Computed values

Within HSE, Ba2Mg2AsPO [Cmcm] is found to have an energy of mixing from Ba2Mg2As2O and Ba2Mg2P2O in the I4/mmm structure of 3.012 meV/atom.

Ba4Mg4As3PO2 [Amm2] was studied in HSE, where its energy of mixing from Ba2Mg2As2O and Ba2Mg2P2O in the I4/mmm structure equals 1.563 meV/atom.